KBaMo6Te6 (P-6) | optB88-vdW | electronic density of states near the Fermi level (within about 0.4 eV) 0.325 states/eV per atom
LiBGeS4 (I-4), I-4 atomic arrangement with 78% mixed pairs | GW (G₀W₀@HSE06) | calculated band-gap energy 3.31 eV
MgZnSSe (Pm) | r2SCAN | cell volume per atom 22.7 Å³/atom
MnGeSb2O8 (Cmmm) | SevenNet-l3i5 (machine-learned potential) (remark: not the ground state) | lowest optical-branch frequency at the BZ center (negative for an imaginary mode) 121.7 cm-1
BiInS3 (R3m) | rVV10 | electron effective mass m* 0.24 mₑ
NiSeO3 (Pnma), -4.5% biaxial strain parallel to (001), zero out-of-plane strain | PBEsol (remark: not the ground state; doubtful) | electron effective mass m* 3.91 mₑ
Ti2Fe (I4/mmm), (110)-plane biaxial strain: +0.5% | PET-OMat-S (machine-learned potential) | cell volume per atom 14.2 Å³/atom
BaGe3O4 (P-62c), in the unit cell of BaSn3O4 | PBEsol | reciprocal of the direction-averaged inverse hole effective mass 1.014 mₑ | G_VRH 14.22 GPa | Hill-averaged Young's modulus 32.67 GPa | elastic modulus C11 17.83 GPa | elastic modulus C12 9.57 GPa
LaPdSi2 (Cmcm), (001)-plane biaxial strain: +2.25% | r2SCAN | electronic density of states near the Fermi level (within about 0.2 eV) 0.395 states/eV per atom | strain energy per atom 10.57 meV atom⁻¹ | half-trace of the in-plane stress tensor (compression negative) 3.739 GPa
Lu2AlNbO7 (Cm), (001)-plane biaxial strain: -0.8% | vdW-DF-cx (remark: doubtful) | reciprocal of the direction-averaged inverse hole effective mass 3.140 mₑ
HfFe2 (Fd-3m) | PBEsol | cell volume per atom 13.5 Å³/atom
Ta3Ir3Cu4 (P3m1) | LDA | electronic density of states near the Fermi level (within about 0.2 eV) 0.902 states/eV per atom
ordered In0.25Al0.75Se (P63mc) | SCAN (remark: doubtful: it includes the strain energy of another functional's geometry) | E_form -0.76 eV per atom
ordered PbS0.5Te0.5 (Pmc21) | r2SCAN (remark: doubtful: it relaxed to a cell whose proportions differ from the given one's by over 8%) | calculated lowest direct bandgap 1.474 eV
ErAgTe2 (P-421m), at 1 GPa | mBEEF | electronic density of states near the Fermi level (within about 0.2 eV) 1.209 states/eV per atom | spin polarization ratio near the Fermi energy -91.84 % | maximum site-projected spin moment 2.644 μB
Ga2S3 (Cm), +1.6% axial strain along [001] at fixed cross-section | LMBJ (remark: doubtful) | reciprocal of the direction-averaged inverse hole effective mass 1.377 mₑ
La3Cd2Sn4 (C2/m) | PET-OMAD-S (machine-learned potential) (remark: without LO-TO splitting) | top zone-centre optical mode 169 cm-1
Pb4SnSe3Te2 (I4mm) | HSE06 | calculated band-gap energy 0.66 eV
Na2SiSe3 (Cmc21) | EV93 | reciprocal of the direction-averaged inverse hole effective mass 1.154 mₑ
CsSnF3 (R3c) | r2SCAN | E_form -2.68 eV per atom
Nb2TiTa2C5 (R3m), at 8 GPa | r2SCAN | volumetric change -2.429 %
C2N2Te2 (P212121), at 4 GPa | rev-vdW-DF2 | calculated lowest direct bandgap 1.747 eV
CoNiCu (I4mm) | LDA | electronic density of states near the Fermi level (within about 0.2 eV) 0.957 states/eV per atom | mean Fermi speed 3.031 10⁵ m/s | spin polarization ratio near the Fermi energy -63.50 % | maximum site-projected spin moment 1.607 μB
Cs2LiRhF6 (P-3m1) | HSE06 | calculated band-gap energy 4.80 eV